{"compound": "amorphous InGaZnO4", "system": "In atom (with a share of the trapped electrons; neighbours O at 2.09, 2.19, 2.24, 2.42 and 2.45 Å; nearest metal Zn at 2.76 Å; 4.7 Å from the defect) at interstitial H (charge -1; as a hydroxyl; nearest metals Zn at 2.4 Å, Ga at 2.5 Å, Ga at 2.7 Å, Zn at 2.9 Å and Zn at 2.9 Å)", "method": "LAK on r2SCAN geometries", "remark": "such values missed their lab check, which had only other elements; a learned potential made the glass; it may ionize in a larger cell; metals trap two of the electrons, and in HSE06 such forms are almost never as stable as charge +1; the sign means little, as η is near 1", "C_Q(¹¹⁵In) [MHz]": -126, "η (EFG)": 0.91}